First-principles data

formula; space group; theory; remark; result
tetragonal CuNaH₂O₂; P4̄m2, no. 115; GGA-PBE; doubtful; density of states within about 0.2 eV of the Fermi level 0.090 states/eV per atom
tetragonal Sn₂Ag₃Ni₃; P4̄m2, no. 115; GGA-PBE; -; "lattice constant a 4.323 Å; lattice constant c 6.828 Å; density 9.592 g/cm³; mean distance to the nearest neighbour 2.708 Å; shortest distance from Ag to its first shell of neighbours 2.712 Å; longest distance from Ag to its first shell of neighbours 3.414 Å"